DFT results

Compound  Case  Method  Remark  Result
alpha-quartz SiO2  Sn-S pair (Sn_Si–S_O), net spin moment: 0 μB for charge 0, 1 μB for charge -1  HSE06  one vibration describes it poorly; such barriers missed their lab check, and real ones can be far lower  classical barrier to electron trapping by the defect in charge state 0, from configuration-coordinate curves 0.00 eV; activation barrier for capture of an electron at charge 0, Marcus model 0.00 eV
non-crystalline InGaZnO4  Ga atom (neighbours O at 1.90, 1.90, 1.94 and 2.03 Å; H at 1.66 Å; nearest metal Ga at 2.82 Å; 1.66 Å from the defect) at an O vacancy holding one H (charge -1; as H on metal; the missing O was bonded to 2 Ga and 1 Zn; nearest metals Ga at 1.4 Å, Zn at 1.9 Å, Ga at 2.3 Å, Ga at 3.0 Å and Zn at 3.4 Å)  HSE06 ΔSCF on r²SCAN geometries  not checked against measurements; a learned potential made the glass; it may ionize in a larger cell; metals trap two of the electrons, and in HSE06 such forms are almost never as stable as charge +1; without the cell's charged background, about 0.2 eV higher per unit of positive charge  ΔEB(Ga 2p) with respect to the pristine-film Ga average -0.23 eV
β-Si3N4(0001) with surface densities of 6.0 nm⁻² for OH and 6.0 nm⁻² for NH  band of the antisymmetric N-C stretch of CH3 bonded to N (3 modes per cell) at the reacting site after the step O-H* + Hf(NMe2)4 → O-Hf(NMe2)3* + HNMe2, 1.5 nm² per periodic cell  rev-vdW-DF2  the product may have lower forms  mean internuclear distance r of the bonds taking part in the stretch 1.455 angstrom
bare Ru(0001)  surface Ru atom (bonded to 9 Ru, and to 2 C of the adsorbate; 0.1 Å above the adsorbate-free surface's top heavy atom; one of 2 alike) beside intact adsorbed HfCp2Cl2, coverage 0.99 per nm²  r²SCAN+rVV10  partly dissociated, with a bond stretched by over 18%  shortest Ru–Ru bond 2.59 angstrom; maximum Ru–Ru bond length 2.76 angstrom; shortest Ru(surface)–C(adsorbate) bond length 2.18 angstrom; d_max(Ru–C) to the adsorbate 2.25 angstrom